Computed values

Compound	Symmetry	Method	Mean on-site interatomic force constant (IFC) for Mg [N/m]	Mean on-site interatomic force constant (IFC) for S [N/m]
cubic MgS2	Pa-3, No. 205	r2SCAN meta-GGA	90	153